| crystal | case | method | remark | ΔSr(T = 298 K, P = 1 bar) [J/(mol K)] | vibrational zero-point term in ΔrH [kJ/mol] |
|---|---|---|---|---|---|
| ScCl₃ + CH₃CH(CH₃)OH → Sc(CH₃CH(CH₃)O)Cl₂ + HCl (protonolysis, gas phase) | - | ωB97X-D3(BJ) | - | -15.6 | -11.3 |
| the gas-phase reaction HfCl4 + Si(NH2)4 → Hf(NH2)Cl3 + SiCl(NH2)3 | second reactant: a molecular model of an amino group; surface modeled: silicon nitride | ωB97X-D3(BJ) | the pair has a much lower bound form, so the molecule may stay on the site instead | 62.8 | -6.1 |
| addition WO₂Cl₂(g) + CH₃OH(g) → WO(CH₃O)(OH)Cl₂(g) | - | ωB97X-D3(BJ) | - | -161.4 | 3.7 |
| gas-phase abstraction reaction of Al(CH₃)₂Cl with SiH₃ to give Al(CH₃)₂ and SiH₃Cl | - | ωB97X-D3(BJ) | - | -4.5 | 6.2 |
| PtCl₂(CO) + HI → PtHCl₂I(CO) (gas phase, oxidative addition) | - | ωB97X-D3(BJ) | a species has a lower, rearranged form | -141.0 | 7.3 |
| NbF₅ + HN(CH₃)₂ → Nb(N(CH₃)₂)F₄ + HF (protonolysis, gas phase) | - | ωB97X-D3(BJ) | - | -7.7 | -9.3 |
| the gas-phase ligand exchange SiF4 + Al(CH3)3 → SiF3CH3 + Al(CH3)2F | - | ωB97X-D3(BJ) | - | 18.6 | 3.1 |
| exchange reaction SnCl₄(g) + Al(CH₃)₃(g) → Sn(CH₃)Cl₃(g) + Al(CH₃)₂Cl(g) | - | ωB97X-D3(BJ) | - | 18.7 | 4.6 |
| the gas-phase abstraction Pt(MeCp)(CH3)3 + OH → Pt(MeCp)(CH2)(CH3)2 + H2O | - | ωB97X-D3(BJ) | - | 10.1 | -3.2 |
| gas-phase reaction SiCl3(CH2CH2CH3) + Si(OH)3(Si(OH)3) → Si(OH)3(SiCl2(CH2CH2CH3)) + SiCl(OH)3 | second reactant: a molecular model of an oxygen vacancy, which is an Si-Si bond; surface modeled: silica | ωB97X-D3(BJ) | - | 1.2 | -0.5 |
| the gas-phase abstraction WH2Cp2 + CH3 → WHCp2 + CH4 | - | ωB97X-D3(BJ) | - | 1.2 | 13.8 |
| gas-phase reaction Si(CH3)3(NHSi(CH3)3) + Si(NH2)(OSiH3)3 → Si(CH3)3(NHSi(OSiH3)3) + Si(CH3)3(NH2) | second reactant: a molecular model of an amino group on oxide; surface modeled: silicon oxynitride | ωB97X-D3(BJ) | - | -8.9 | 0.0 |
| insertion channel of the gas-phase SiCl₂ + TiF₄ reaction leading to Ti(SiCl₂F)F₃ | - | ωB97X-D3(BJ) | - | -143.5 | 5.6 |
| gas-phase reaction HfI4 + SiH3OSiOSiH3 → Hf(SiI(OSiH3)2)I3 | second reactant: a molecular model of a twofold Si, which is a silylene; surface modeled: silica | ωB97X-D3(BJ) | the new group bends back onto the metal, which a surface may not allow; the bond is only partly broken in the product | -183.8 | 6.5 |
| gas-phase conversion of GaF₃ to Ga(SiH₃)F₂ via silylation by Si₂H₆ with release of SiH₃F | - | ωB97X-D3(BJ) | - | 23.6 | 3.2 |
| gas-phase ligand exchange MoH2Cp2 + Al(CH3)3 → MoH2(CH3)Cp + Al(CH3)2Cp | - | ωB97X-D3(BJ) | - | 45.9 | -9.7 |
| exchange reaction MoO₂Br₂(g) + SiH₂Cl₂(g) → MoO₂BrCl(g) + SiH₂BrCl(g) | - | ωB97X-D3(BJ) | - | 13.0 | -0.1 |
| gas-phase oxidative addition CoCp(CO) + HI → CoHCpI(CO) | - | ωB97X-D3(BJ) | - | -164.1 | 15.5 |
| the gas-phase oxidative addition Ir(acac)(CO) + SiH2Cl2 → IrH(SiHCl2)(acac)(CO) | acac: acetylacetonate | ωB97X-D3(BJ) | - | -169.4 | 4.9 |
| gas-phase insertion WH2Cp2 + SiH2 → WH(SiH3)Cp2 | - | ωB97X-D3(BJ) | - | -157.6 | 16.5 |
| exchange reaction NbBr₅(g) + AlH(CH₃)₂(g) → NbHBr₄(g) + Al(CH₃)₂Br(g) | - | ωB97X-D3(BJ) | - | 12.4 | 5.8 |
| gas-phase conversion of MoOCl₄ to MoO(SiH₃)Cl₃ via silylation by SiH₄ with release of HCl | - | ωB97X-D3(BJ) | - | 16.0 | -0.3 |
| the gas-phase ligand exchange CuI + Zn(C2H5)2 → Cu(C2H5) + Zn(C2H5)I | - | ωB97X-D3(BJ) | - | 6.7 | 0.1 |
| the gas-phase ligand exchange AlH(CH3)2 + Al(C2H5)3 → AlH(C2H5)(CH3) + Al(C2H5)2(CH3) | - | ωB97X-D3(BJ) | - | 18.4 | 0.4 |